Computed values

| compound | symmetry | system | functional | remark | result |
|---|---|---|---|---|---|
| intermetallic ScHfAl4 | F-43m, cubic | neutral missing Hf atom, 48-atom supercell, elemental reference states | HSE06 hybrid DFT | doubtful: it includes the strain energy of another functional's geometry | formation energy E_f 2.54 eV |
| (11-20)-oriented Br6CdSbTl surface | P312, trigonal | 14.3 Å thick layer | r²SCAN+rVV10 | - | E_vac − E_CBM 3.59 eV |
| BaIrIn2 | R3m | - | r²SCAN+D3(BJ)-ATM | - | D(E) averaged from about 0.4 eV below to about 0.4 eV above EF 0.528 states/eV per atom |
| Zr2VSe6 (zirconium vanadium selenide) | C2/m, monoclinic | - | vdW-DF2 | - | ΔHf -1.09 eV per atom |
| La2AsSe | I41/amd | - | r2SCAN meta-GGA | - | unit-cell edge length a 6.147 Å; c 12.32 Å; mass density 6.158 g/cm³; average nearest-neighbor distance ⟨dNN⟩ 3.040 Å; minimum interatomic distance 3.028 Å |
| (100)-oriented intermetallic WPd3 surface | I4/mmm, tetragonal | 7.7 Å thick layer | MACE-MPA-0 (machine-learned potential) | - | surface energy γ 2.01 J m⁻² |
| ordered Rb1.5K0.5NaBi | P3m1, trigonal | neutral K antisite on the Rb site (next to 4 Bi, 3 Na and 4 Rb), 32-atom supercell | r²SCAN+SOC | - | calculated energy gap between occupied and unoccupied states 0.000 eV |
| HfCoSi2 (hafnium cobalt silicide) | Cmcm, orthorhombic | (001) surface plane, 7.8 Å thick layer | AM05 | - | D(E) averaged from about 0.2 eV below to about 0.2 eV above EF 0.526 states/eV per atom |
| Ta4Nb2C5 (tantalum niobium carbide) | C2/m, monoclinic | (110) surface plane, 9.0 Å thick layer | HSE06 hybrid DFT | doubtful: it includes the strain energy of another functional's geometry | surface energy γ 3.09 J m⁻² |
| (100)-oriented AgPS surface | Pnma, orthorhombic | 5.9 Å thick layer | HSE06 hybrid DFT | - | E_vac − E_CBM 4.36 eV |
| (101)-oriented intermetallic Ag9Cu surface | P4/mmm, tetragonal | 11.3 Å thick layer | r2SCAN meta-GGA | - | surface energy γ 1.14 J m⁻² |
| K3H2GeNO3 | P-1 | Bi substituting for Ge, 1 in 4 | HSE06 hybrid DFT | - | unit-cell edge length a 6.477 Å; cell length b 6.780 Å; c 7.364 Å; mean dopant–neighbour distance over the 4 closest atoms 2.146 Å; ΔV/V (per-atom volumes) 3.748 % |
| BaSr2Ag3O6 (barium strontium silver oxide) | C2/m, monoclinic | - | DFT-LDA | - | cell volume per atom 14.7 A^3/atom |
| intermetallic Ca6Au5Cu | Cmmm, orthorhombic | neutral interstitial Cu, 36-atom supercell, elemental reference states | r²SCAN+SOC | doubtful: it includes the strain energy of another functional's geometry | formation energy E_f 1.00 eV |
| BaFeRhP2 | I-4m2 | - | r2SCAN meta-GGA | - | unit-cell edge length a 3.874 Å; c 12.60 Å; mass density 6.290 g/cm³; average nearest-neighbor distance ⟨dNN⟩ 2.489 Å; average bond length from Ba to its 22 closest atoms 3.669 Å |
| Sc5Ge3 (scandium germanide) | P63/mcm, hexagonal | vanadium-on-Ge substitution, 1/12 substitution | r2SCAN meta-GGA | - | D(E) averaged from about 0.4 eV below to about 0.4 eV above EF 0.633 states/eV per atom; spin polarisation near the Fermi level -7.92 %; total magnetic moment per cell 4.473 μB; largest atomic spin magnetic moment 2.783 μB |